Calculated properties

cubic Laves phase CaIr2 by DFT-LDA → density of states within about 0.2 eV of the Fermi level 1.015 states/eV per atom
In2TeP in Imma, orthorhombic, under an applied pressure of 6 GPa by r2SCAN+D3(BJ) → theoretical band gap 0.00 eV
rocksalt zirconium carbide by SCAN → density of states within about 0.2 eV of the Fermi level 0.136 states/eV per atom, Drude plasma energy (mean over directions) 3.247 eV, resistivity times mean free path, ρλ (mean over directions) 31.79 10⁻¹⁶ Ω m²
MnFe2Ni3 in P4/mmm, tetragonal, +1% isotropic strain within the (001) plane by GGA-PBEsol → strain normal to the (001) plane -0.857 %
SnHfS4 in P-3m1, trigonal by PET-OMAD-S+D3(BJ) (machine-learned potential) → formation energy -1.15 eV per atom
VMoSSe3 in P3m1, trigonal by PBE+D3(BJ) → volume 18.8 Å³ per atom
ordered Sn0.5Si0.5S2 in C2, monoclinic by GGA-PBEsol (remark: doubtful) → hole mass (harmonic mean over directions) 1.414 m_e
ordered Tl3Si0.5Ge0.5F7 in Cmmm, orthorhombic, +2.4% isotropic strain within the (100) plane by r2SCAN meta-GGA → lattice constant a 10.93 Å, lattice constant b 11.44 Å, lattice constant c 6.048 Å, density 6.996 g/cm³, mean distance to the nearest neighbour 2.148 Å, shortest distance from Si to its first shell of neighbours 1.700 Å
β-quartz GeO2 in P6222 by r2SCAN meta-GGA → theoretical smallest direct gap 3.737 eV; vs lab value: GeO2 (rutile, P42/mnm): optical gap = 5.35 eV (direct-allowed transition)
ordered W0.5Mo0.5Al5 in P312, trigonal, under uniaxial strain of -1.5% in the [11-20] direction by EAM (force field) → energy relative to the unstrained cell 0.880 meV/atom, uniaxial stress, positive in tension -1.156 GPa
LiBiSeTe in Pmn21, orthorhombic, under uniaxial strain of +3% in the [001] direction by GGA-PBEsol → electron effective mass 0.38 electron masses
TaVO5 in I4mm by GGA-PBE (remark: doubtful: it includes the strain energy of another functional's geometry) → formation energy -2.41 eV per atom